Calculated properties

Within CCSD(T)//ωB97X-D3(BJ), the gas-phase ion-pair formation e⁻ + Ru(NMe2) → Ru⁺ + NMe2⁻ + e⁻ (remark: not checked against measurements; an atom's spin-orbit lowering may be too small) is found to have a thermochemical threshold energy at 0 K of 9.00 eV.
A Zn atom (bonded to 4 O; 3.44 Å from the defect) at an O vacancy holding two H (charge 0; as two H on metals; the missing O was bonded to 1 In, 1 Ga and 2 Zn; nearest metals Zn at 1.9 Å, Ga at 1.9 Å, Zn at 2.2 Å, In at 2.8 Å and Ga at 3.4 Å) in amorphous In-Ga-Zn-O (In:Ga:Zn = 3:1:2) was studied in LAK on r2SCAN geometries (remark: such values missed their lab check; a learned potential made the glass), where its quadrupole coupling C_Q of ⁶⁷Zn equals 18.4 MHz.
Within r2SCAN+rVV10, the reaction In(acac)3* → In vacancy + In(acac)3(g) at a top In atom (originally bonded to 3 O and 3 F) on fluorinated bixbyite In2O3(111), with 3.4 F per nm² (1.78 nm² cell) (remark: not checked against measurements; a state may be metastable) is found to have a desorption energy of the etch product of 4.48 eV.
Sn on P's site in zinc-blende GaP (F-43m) (charge -1, no free-carrier scattering, 1e20 defects/cm³) was studied in r2SCAN + T-matrix and Boltzmann transport (remark: this method missed its lab check on dopants that give free carriers; the defect's scattering is probably a little low), where its lattice thermal conductivity at 300 K (with only the defect's force-constant change) equals 70.2 W/(m K).